Simulation summary

Crystal  Space group  Case  Theory  Result
monoclinic K2Li4LaAcAs4  C2/m  -  GGA-PBEsol  E_f -0.90 eV atom⁻¹
CdHgS2  P-4m2  4 + 4 superlattice  r²SCAN  average κL at 300 K 1.104 W/(m K); lattice thermal conductivity perpendicular to the c axis at 300 K 1.267 W/(m K); c-axis phonon thermal conductivity κph at T = 300 K 0.778 W/(m K); average lattice thermal conductivity of the isotopically pure crystal at 300 K 1.119 W/(m K)